Computed values

## CrF6Rb [R-3]
r²SCAN results
magnetization M: 0.12 μB/atom